Computed values

Cu14ZnGe [Amm2], neutral Cu vacancy (site 3 of 7), 48-atom cell / DFT-LDA / density of states N(E) averaged over approximately E_F ± 0.4 eV: 0.298 states/eV per atom
InAlP2 [Pmm2], neutral Cu interstitial, 24-atom cell, from the pure elements / DFT-LDA (remark: doubtful: it includes the strain energy of another functional's geometry) / defect formation energy: 1.6 eV
Ti3Pd7 [C2/m], (100) surface, 6.9 Å film / r²SCAN / calculated bandgap: 0.0 eV
In2Al2AsSb3 [P3m1], (11-20) surface, 6.6 Å film / r²SCAN / ionization energy: 5.2 eV